Computed values

| Crystal | Case | Method | Bader charge on a single S atom at 2.5 Å from the defect centre [e] | Average Bader charge of 2 S atoms 2.6 Å from the defect center [e] | Average Bader charge of 2 Mo atoms 2.6 Å from the defect center [e] | 2-atom average QTAIM charge for the lower-valued of 2 kinds of S site 3.4 Å from the defect centre [e] | Bader charge of one S atom 3.4 Å from the defect center (higher value of the 2 types at that distance) [e] | Average Bader charge of 2 Mo atoms 3.4 Å from the defect center [e] |
|---|---|---|---|---|---|---|---|---|
| 2H-molybdenum disulphide | (Cl_S + Nb_Mo) complex, 2H, expt. lattice, 0 charge state | r²SCAN | -0.70 | -0.70 | 1.22 | -0.69 | -0.63 | 1.22 |